## Sn3Ca9O2 [P-3m1, No. 164], As_Sn (site 2 of 2), 1/6 substitution
PBEsol results
substitutional energy: 0.10 eV

## C15 Ir2Tm, Ca_Tm, 1/8 substitution
MACE-MPA-0 (machine-learned potential) results
substitutional energy: 1.02 eV

## InAl5As5Sb [Pm], Se substituting for As (site 2 of 5), 1 in 20
PBEsol results
substitutional energy: 0.26 eV

## Ga7As4Sb3 [P1, No. 1], Se_Sb (site 1 of 3), 1/6 substitution
r2SCAN results
remark: doubtful
substitutional energy: -0.08 eV